Calculated properties

Mg3S2Se (Immm, orthorhombic), (100) facet, 5.6-Å-thick slab by r2SCAN+SOC → ionization potential 4.8 eV
In2Ga3P5 (I-4m2), (100) surface, 5.9 Å film by vdW-DF3-opt2 → ionization potential 5.3 eV
AgAuCl4 (silver tetrachloroaurate), Vac_Cl^0 (1-fold site) in a sheet, 36 atoms/cell by r²SCAN → ionization potential 6.9 eV
InScO3 (R3m), (11-20) surface, 3.4 Å film by LDA → ionization potential 5.9 eV